First-principles data

Q: What does r²SCAN, from the Fermi surface give for Sn2GeAs2 (space group R-3m)?
A: The mean intraband plasma frequency at the r2SCAN level is 5.20 eV.

Q: What does r²SCAN, from the Fermi surface give for BiTe4 (space group R-3m)?
A: The mean intraband plasma frequency at the r2SCAN level is 6.88 eV.

Q: What does r²SCAN, from the Fermi surface give for rhombohedral In4Sb3 (space group R-3m)?
A: The mean intraband plasma frequency at the r2SCAN level is 5.54 eV.